Computed values

Q: What does PBE+U give for NiCrMgO4 (Pmmn)?
A: The a-axis length is 5.734 angstrom, the b lattice parameter is 10.23 angstrom and the unit-cell parameter c is 5.071 angstrom.

Q: What does GGA-PBEsol give for Mo2W3Si10 (Fmmm) (under uniaxial strain of +4.5% in the [100] direction)?
A: The a-axis length is 4.729 angstrom, the b lattice parameter is 7.774 angstrom, the unit-cell parameter c is 22.52 angstrom, the crystal density is 8.218 g/cc, the mean nearest-neighbour distance is 2.573 angstrom and the shortest Mo nearest-neighbour distance is 2.583 angstrom.

Q: What does rev-vdW-DF2 give for silicon carbide (R-3m)?
A: The a-axis length is 2.905 angstrom, the unit-cell parameter c is 37.09 angstrom, the crystal density is 2.948 g/cc, the mean nearest-neighbour distance is 1.814 angstrom and the minimum nearest-neighbour distance for Si is 1.808 angstrom.
Measurements on SiC (α, P63mc) find a density of 3.2 g/cm³ (ceramic, sintered).

Task: estimate the r²SCAN result for Ge3Si7 (Imm2) (+3% (001) biaxial strain).
Answer: a-axis length 4.013 angstrom, b lattice parameter 20.04 angstrom, unit-cell parameter c 5.381 angstrom, crystal density 3.182 g/cc, mean nearest-neighbour distance 2.395 angstrom and shortest Ge nearest-neighbour distance 2.426 angstrom

Task: estimate the GGA-PBEsol result for NbTiGe2 (Amm2).
Answer: a-axis length 8.406 angstrom, b lattice parameter 3.058 angstrom, unit-cell parameter c 5.035 angstrom, crystal density 7.340 g/cc, mean nearest-neighbour distance 2.706 angstrom and shortest Ti nearest-neighbour distance 2.695 angstrom

Q: What does GGA-PBE give for NbTaN2 (P-6m2) (under uniaxial strain of +1% in the [0001] direction)?
A: The a-axis length is 2.948 angstrom, the unit-cell parameter c is 5.835 angstrom, the crystal density is 11.42 g/cc, the mean nearest-neighbour distance is 2.240 angstrom, the shortest N nearest-neighbour distance is 2.239 angstrom and the distance from nitrogen to the furthest atom in its first coordination sphere is 2.244 angstrom.

Task: estimate the GGA-PBE result for cubic hafnium oxide (under 6 GPa pressure).
Answer: a-axis length 5.058 angstrom, crystal density 10.80 g/cc, mean nearest-neighbour distance 2.190 angstrom and average nearest-neighbor distance at the 8-coordinate Hf site 2.190 angstrom
Experimentally, HfO2 (fluorite, Fm-3m) at ambient pressure has a = 5.115 Å and a density of 10.3 g/cm³ (high-temperature phase).

Task: estimate the GGA-PBE result for SnCSi2O8 (C2).
Answer: a-axis length 6.569 angstrom, b lattice parameter 6.530 angstrom, unit-cell parameter c 7.128 angstrom, crystal density 3.421 g/cc, mean nearest-neighbour distance 1.566 angstrom and conventional unit cell angle β 90.19 deg

Task: estimate the GGA-PBE result for Ni6CoMn (P4/mmm).
Answer: a-axis length 3.545 angstrom, unit-cell parameter c 7.115 angstrom, crystal density 8.656 g/cc, mean nearest-neighbour distance 2.488 angstrom, shortest Mn nearest-neighbour distance 2.507 angstrom and distance from manganese to the furthest atom in its first coordination sphere 2.540 angstrom

Task: estimate the GGA-PBEsol result for Co2GeS2Se (P2_1) (+1.2% (010) biaxial strain).
Answer: a-axis length 5.588 angstrom, b lattice parameter 5.495 angstrom, unit-cell parameter c 5.596 angstrom, crystal density 6.450 g/cc, mean nearest-neighbour distance 2.260 angstrom and shortest Se nearest-neighbour distance 2.344 angstrom

Q: What does GGA-PBEsol give for Sc2InGa3N6 (Pm) (-1.5% biaxial strain in the (010) plane)?
A: The a-axis length is 5.284 angstrom, the b lattice parameter is 3.142 angstrom, the unit-cell parameter c is 7.477 angstrom, the crystal density is 6.660 g/cc, the mean nearest-neighbour distance is 2.113 angstrom and the shortest Sc nearest-neighbour distance is 2.176 angstrom.

Q: What does GGA-PBE give for Ni2CoRuSi8 (P4mm) (+1% (001) biaxial strain)?
A: The a-axis length is 3.874 angstrom, the unit-cell parameter c is 10.98 angstrom, the crystal density is 5.058 g/cc, the mean nearest-neighbour distance is 2.346 angstrom, the shortest Si nearest-neighbour distance is 2.303 angstrom and the distance from silicon to the furthest atom in its first coordination sphere is 3.006 angstrom.

Q: What does PBE+U give for FeLi2Na3O4 (Pmn2_1)?
A: The a-axis length is 7.635 angstrom, the b lattice parameter is 5.469 angstrom and the unit-cell parameter c is 5.855 angstrom.

Task: estimate the GGA-PBE result for a 2D slab of In4Te2SeS.
Answer: a-axis length 4.183 angstrom, b lattice parameter 7.236 angstrom, mean nearest-neighbour distance 2.726 angstrom, vertical distance between the top and bottom atoms 5.513 angstrom, shortest Se nearest-neighbour distance 2.713 angstrom and distance from selenium to the furthest atom in its first coordination sphere 2.724 angstrom

Task: estimate the GGA-PBEsol result for Li7NaO4 (Cm) (+0.5% (010) biaxial strain).
Answer: a-axis length 11.40 angstrom, b lattice parameter 3.289 angstrom, unit-cell parameter c 5.826 angstrom, crystal density 2.095 g/cc, mean nearest-neighbour distance 1.950 angstrom and shortest O nearest-neighbour distance 1.873 angstrom

Q: What does PBE+D3(BJ) give for MoTiSe4 (P-6m2) (under uniaxial strain of +2% in the [0001] direction)?
A: The a-axis length is 3.351 angstrom, the unit-cell parameter c is 12.72 angstrom, the crystal density is 6.173 g/cc, the mean nearest-neighbour distance is 2.541 angstrom, the shortest Ti nearest-neighbour distance is 2.540 angstrom and the distance from titanium to the furthest atom in its first coordination sphere is 2.540 angstrom.